With r2SCAN, we obtain for MgIn3Ga3 [R-3] a density of states at the Fermi level of 0.38 per eV per atom.
Calculations on Al<sub>3</sub>CoZr<sub>2</sub> [#194] with r2SCAN yield a density of states at the Fermi level of 0.41 per eV per atom.
With r2SCAN, we obtain for In<sub>2</sub>Mg<sub>4</sub>N [#141] a density of states at the Fermi level of 0.13 per eV per atom.
Calculations on GeO<sub>6</sub>RhRu [#102] with r2SCAN yield a density of states at the Fermi level of 0.18 per eV per atom.